DFT results

When the (112̄0) PtSeTe surface (P3m1, no. 156) (3.9 Å film) is calculated with DFT-PBE, the ionization potential is 4.70 eV.
We ran DFT-PBEsol on P at the S position in Pb₄SSe₂Te (Pmmm, no. 47) (1 in 4) (remark: doubtful) and found that its substitution energy is 1.65 eV.